Computed values

| Compound | Case | Functional | Remark | Energy relative to the polar Pca21 film [meV per formula unit] |
|---|---|---|---|---|
| orthorhombic antipolar HfO2 (space group No. 61, Pbca) containing scandium on 12.5% of its cation sites and charge-balancing oxygen vacancies on 3.12% of its O sites | in-plane cell vectors of the polar phase's (001) plane scaled by +2% biaxial strain, own orientation of lowest energy, one special quasi-random Hf28Sc4O62 cell | DFT-r2SCAN | not checked against measurements | -19.5 |
| orthorhombic antipolar HfO2 (space group No. 61, Pbca) containing gadolinium on 12.5% of its cation sites and charge-balancing oxygen vacancies on 3.12% of its O sites | in-plane cell vectors of the polar phase's (111) plane scaled by -2% biaxial strain, own orientation of lowest energy, one special quasi-random Hf28Gd4O62 cell | r2SCAN+rVV10 | not checked against measurements | 2.6 |
| Nd-doped tetragonal (P42/nmc) HfO2 with Nd on 6.25% of cation sites and compensating vacancies on 1.56% of O sites | in-plane cell vectors of the polar phase's (111) plane scaled by 0% biaxial strain, own orientation of lowest energy, one special quasi-random Hf30Nd2O63 cell | DFT (LDA) | the same calculation in r2SCAN+rVV10 missed its lab check; the tetragonal cell is distorted, and is tetragonal only on average | 20.5 |
| antipolar orthorhombic (Pbca) HfO2 with Gd on 6.25% of the cation sites and compensating vacancies on 1.56% of the O sites | clamped to the polar phase's (111) plane at +2% biaxial strain, in its own lowest orientation, one quasi-random Hf30Gd2O63 cell | r2SCAN+rVV10 | not checked against measurements | -11.6 |
| Ti-doped polar orthorhombic Hf0.5Zr0.5O2 (Pca2₁) with Ti on 12.5% of cation sites | in-plane cell vectors of the polar phase's (111) plane scaled by 0% biaxial strain, own orientation of lowest energy, one special quasi-random Hf14Zr14Ti4O64 cell | HSE06 on r2SCAN+rVV10 geometries | not checked against measurements | 0.0 |
| N-substituted m-phase HfO2 (P21/c) with an anion-site N fraction of 3.12% and a compensating O-vacancy fraction of 1.56% | Hf32O61N2 cell, energetically most favorable orientation of this phase when held to the polar phase's (001) plane at 0% equibiaxial strain | DFT-PBEsol | not checked against measurements | -59.6 |
| Hf0.5Zr0.5O2 in the monoclinic P21/c phase | in-plane cell vectors of the polar phase's (101) plane scaled by +2% biaxial strain, own orientation of lowest energy, one special quasi-random Hf16Zr16O64 cell | DFT (LDA) | not checked against measurements | 16.7 |
| polar orthorhombic HfO2 (space group 29) with cation-site In at 6.25% and compensating O vacancies on 1.56% of the O sublattice | in-plane cell vectors of the polar phase's (001) plane scaled by +2% biaxial strain, own orientation of lowest energy, one special quasi-random Hf30In2O63 cell | DFT (LDA) | not checked against measurements | -13.4 |
| monoclinic HfO2, space group P21/c, with Ce substituted on 12.5% of the cation sublattice | in-plane cell vectors of the polar phase's (001) plane scaled by 0% biaxial strain, own orientation of lowest energy, one special quasi-random Hf28Ce4O64 cell | DFT-r2SCAN | not checked against measurements | -21.7 |
| tetragonal (P42/nmc) HfO2 with La on 6.25% of the cation sites and Nb on 6.25% of the cation sites | clamped to the polar phase's (001) plane at -2% biaxial strain, in its own lowest orientation, one quasi-random Hf28La2Nb2O64 cell | HSE06 on r2SCAN+rVV10 geometries | the same calculation in r2SCAN+rVV10 missed its lab check; the tetragonal cell is distorted, and is tetragonal only on average | 2.0 |
| polar orthorhombic (Pca21) ZrO2 | in-plane cell vectors of the polar phase's (011) plane scaled by +2% biaxial strain, own orientation of lowest energy | r2SCAN+rVV10 | not checked against measurements | 0.0 |
| polar orthorhombic HfO2 (space group 29) with cation-site Y at 6.25% and compensating O vacancies on 1.56% of the O sublattice | in-plane cell vectors of the polar phase's (111) plane scaled by -3% biaxial strain, own orientation of lowest energy, one special quasi-random Hf30Y2O63 cell | DFT-PBEsol | not checked against measurements | -2.6 |